r2SCAN+U gives chromous orthosilicate (Fddd) (evaluated at temperature T = 300 K) a grain-interior phonon thermal conductivity parallel to a at 100 nm grain size of 9.2 W/(m K), a κ_L along b in a single 100 nm grain of 3.9 W/(m K) and a phonon thermal conductivity in the c direction inside one 100 nm grain of 13 W/(m K).